Computed values

Compound; System; Theory; Remark; Result
VNi2/zinc oxide (10-10) Schottky contact; -; r2SCAN; -; interface energy 1.47 J/m²
zirconium carbide/AlGaN2(10-10) Schottky contact; -; r2SCAN; -; interface energy 2.03 J/m²
CuZn(110) on TiSi-terminated pentatitanium trisilicide (10−11) (Mn5Si3 structure); -; r2SCAN+rVV10; -; "work of separation 3.13 J/m²; work of adhesion (at most twice the metal's surface energy) 3.13 J/m²; contact angle 20 degrees; spacing 1.13 Å"
C substituting for As at the Ag(110)/GaAs(110) interface; 2.2·10¹⁴ at./cm²; r2SCAN; "a lone dopant may differ; an idealized interface; this method failed its lab check on Si and Ge"; shift of the electron barrier (doped less clean) 0.19 eV
I-42d copper gallium diselenide (110)/F-43m beryllium telluride (110) junction; -; r2SCAN+rVV10 with HSE06 band edges; -; valence offset (film less substrate) -0.12 eV
Fm-3m rubidium hexachloroplatinate (111)/P-1 Fe3Al2Si3(001) junction; -; r2SCAN+rVV10 with HSE06 band edges; -; "valence offset (film less substrate) -1.90 eV; conduction offset (film less substrate) 0.11 eV"
indium(101) on molybdenum monoboride (110) (α-MoB structure); -; r2SCAN+rVV10; -; "work of separation 2.04 J/m²; work of adhesion (at most twice the metal's surface energy) 1.03 J/m²; contact angle 0 degrees; spacing 2.07 Å"
P-6m2 zirconium monotelluride (10-10) deposited on F-43m ZrCoBi(100); -; r2SCAN+rVV10; this method failed a lab check: work of separation; work of separation 1.43 J/m²
Pm-3m PrMg(110) on R-3c LaAlO3(10-14); -; r2SCAN+rVV10 with HSE06 band edges; "this method failed a lab check: a barrier's change between two metals on one substrate; 4f levels left out"; "electron barrier 0.80 eV; hole barrier 4.45 eV"
Pnma sodium pentasulfide (110)/F-43m indium phosphide (110) junction; -; r2SCAN+rVV10 with HSE06 band edges; -; "valence offset (film less substrate) -0.49 eV; conduction offset (film less substrate) 0.91 eV"
interface of GaP0.125As0.875 with Ga0.0625Al0.9375As on GaAs(001); -; HSE06 + SOC; -; "electron barrier from the first layer into the second 0.053 eV; hole barrier from the first layer into the second 0.514 eV; calculated first layer's gap 1.401 eV; calculated second layer's gap 1.968 eV"
Fm-3m sodium fluoride (100)/Pm-3m barium zirconate (100) junction; -; r2SCAN+rVV10 with HSE06 band edges; -; "valence offset (film less substrate) -2.84 eV; conduction offset (film less substrate) 1.32 eV"
P-4m2 AlInP2(112) [zincblende (110)]/P6_3/mmc molybdenum disulfide (0001) junction; -; r2SCAN+rVV10 with HSE06 band edges; -; "valence offset (film less substrate) -0.07 eV; conduction offset (film less substrate) 0.68 eV"
Zr0.9Al0.1O1.95 on a ML tungsten diselenide substrate; -; r2SCAN with hybrid band edges; "a learned potential made the glass; this method failed its lab check"; "electron barrier 1.138 eV; hole barrier 2.744 eV"
I4/mmm hafnium dihydride (112)/F-43m titanium cobalt antimonide (110) stack; -; r2SCAN+rVV10 with HSE06 band edges; this method failed a lab check: a barrier's change between two metals on one substrate; "electron barrier 0.76 eV; hole barrier 0.64 eV"
P6_3/mmc zirconium(0001) deposited on P-62m calcium monophosphide (10-10); -; r2SCAN+rVV10; this method failed a lab check: work of separation; work of separation 2.34 J/m²